Computed values

| compound | case | theory | remark | P(attacked)–O(leaving) distance [angstrom] | distance between the attacked P and the O of the molecule [angstrom] | internuclear distance r from the transferred H to the O of the attacking molecule [angstrom] | distance between the leaving O and the transferred H [angstrom] |
|---|---|---|---|---|---|---|---|
| B- and P-doped silica glass with B:P:Si = 3:2:14 (simulated as Si28B6P4O75) | reaction P-O + CH3OH → P-OCH3 + H-O of one molecule with one P-O bond, at one 1.57 Å bond picked for a low product, with the attacked P bonded to 4 O, and the leaving O to 1 P and 1 Si at an angle of 151° to the bond, with the molecule beside it, before it reacts | r²SCAN+rVV10 | the glass is a bond-switching model | 1.56 | 3.71 | 0.98 | 4.07 |
| phosphosilicate glass (P/Si molar ratio 0.125, simulated as Si32P4O74) | reaction P-O + CH3OH → P-OCH3 + H-O of one molecule with one P-O bond, a single P–O bond of 1.58 Å picked for a low-lying TS, where the attacked P has 4 O neighbours and the leaving O has 1 P and 1 Si, inclined at 137° to the bond, at the TS | r²SCAN+rVV10 | the glass is a bond-switching model; other bonds change too; the highest of 2 saddles; the H passes by way of another atom; a higher saddle may lie on the way | 2.24 | 1.58 | 3.22 | 1.71 |